Föppl-structure lithium peroxide, lead on the lithium site (site 1 of 2), on 1 of 36 sublattice sites by r2SCAN+rVV10 => substitution energy 5.87 eV
Sn<sub>2</sub>Pt<sub>9</sub>Sc (No. 123), bismuth on the tin site, on 1 of 4 sublattice sites by PET-OMat-S (machine-learned potential) => substitution energy 1.54 eV
Zr<sub>2</sub>MnIn<sub>2</sub>S<sub>6</sub> (No. 12), zinc on the indium site, on 1 of 6 sublattice sites by DFT (r2SCAN) (remark: not the ground state) => substitution energy 1.10 eV
germanium phosphide, silicon on the phosphorus site in a sheet, on 1 of 24 sublattice sites by DFT (r2SCAN) (remark: doubtful: a missing or small moment may come from starting with too little spin, or none) => substitution energy 1.59 eV
AuRbTe (No. 194), potassium on the rubidium site, on 1 of 8 sublattice sites by DFT-PBEsol => substitution energy 0.04 eV
V<sub>2</sub>CaO<sub>5</sub> (No. 59), scandium on the vanadium site, on 1 of 8 sublattice sites by DFT (r2SCAN) => substitution energy -1.56 eV
baddeleyite-type TiO2 (P21/c), Mg substituting for Ti, 1 in 8 by DFT-PBEsol (remark: doubtful) => substitution energy 6.00 eV
Nb<sub>3</sub>Ca<sub>2</sub>O<sub>8</sub> (No. 12), bismuth on the niobium site (site 2 of 2), on 1 of 6 sublattice sites by hybrid DFT (HSE06) (remark: doubtful: it includes the strain energy of another functional's geometry) => substitution energy 4.34 eV
ordered Mg<sub>0.625</sub>Zn<sub>0.375</sub>O (No. 10), calcium on the magnesium site (site 2 of 3), on 1 of 10 sublattice sites by DFT-PBEsol => substitution energy 0.11 eV
Ga<sub>2</sub>InP<sub>2</sub>As (No. 25), silicon on the arsenic site (next to 4 Ga), on 1 of 4 sublattice sites by SCAN+rVV10 (remark: doubtful: it includes the strain energy of another functional's geometry) => substitution energy 1.63 eV
W<sub>3</sub>NbS<sub>5</sub>Te<sub>3</sub> (No. 156), phosphorus on the sulfur site (site 3 of 5), on 1 of 15 sublattice sites by vdW-DF2 => substitution energy 1.19 eV
Ti<sub>6</sub>N (No. 162), carbon on the nitrogen site, on 1 of 4 sublattice sites by DFT (LDA) (remark: doubtful: it includes the strain energy of another functional's geometry) => substitution energy 3.52 eV
In4Ga2N5As (P1), Pb substituting for Ga (4-fold site), 1 in 4 by DFT-PBEsol => substitution energy 1.60 eV
sanmartinite (zinc tungstate), iron on the zinc site, on 1 of 4 sublattice sites by WC (remark: doubtful: it includes the strain energy of another functional's geometry) => substitution energy 1.15 eV
PtZrGe (No. 186), tin on the germanium site, on 1 of 12 sublattice sites by DFT (r2SCAN) => substitution energy 0.42 eV
CsSiTe<sub>3</sub> (No. 9), phosphorus on the silicon site (site 1 of 2), on 1 of 8 sublattice sites by DFT (r2SCAN) => substitution energy 1.39 eV
Ni<sub>3</sub>RuLa<sub>2</sub>Si<sub>4</sub> (No. 115), palladium on the ruthenium site, on 1 of 4 sublattice sites by DFT-PBEsol => substitution energy -0.12 eV
rock-salt zirconium carbide, calcium on the zirconium site, on 1 of 16 sublattice sites by r2SCAN+D3(BJ)-ATM => substitution energy 4.41 eV
Hg<sub>4</sub>Cd<sub>2</sub>MgTe<sub>7</sub> (No. 8), selenium on the tellurium site (next to 3 Cd and 1 Hg), on 1 of 21 sublattice sites by DFT-PBEsol => substitution energy -0.24 eV
Al<sub>3</sub>Ir (No. 136), platinum on the iridium site, on 1 of 8 sublattice sites by hybrid DFT (HSE06) (remark: doubtful: it includes the strain energy of another functional's geometry) => substitution energy 0.59 eV
Ir3PtCu4 (C2/m), Mn substituting for Cu (next to 6 Cu and 6 Ir), 1 in 16 by DFT (r2SCAN) => substitution energy -1.31 eV
La2ScIr4Sb3 (C222), Cu substituting for Ir (site 1 of 3), 1 in 12 by DFT-PBEsol => substitution energy 0.22 eV
Pd2AuSn (P4/mmm), Ga substituting for Sn, 1 in 8 by DFT (r2SCAN) => substitution energy -0.31 eV
ScSiGeTaO<sub>8</sub> (No. 119), niobium on the tantalum site, on 1 of 4 sublattice sites by optB88-vdW (remark: doubtful: it includes the strain energy of another functional's geometry) => substitution energy 0.79 eV